We ran r2SCAN on Bi2Zr2O7 (P212121) and found that its E$_{f}$ is -2.60 eV atom⁻¹. When Nb$_{8}$InSb (P4/m) is calculated with r2SCAN, the E$_{f}$ is -0.06 eV atom⁻¹. When Au (P4$_{1}$32) is calculated with r2SCAN, the E$_{f}$ is 0.07 eV atom⁻¹. We ran HSEsol on Be$_{2}$PH (Cmcm) and found that its E$_{f}$ is -0.21 eV atom⁻¹.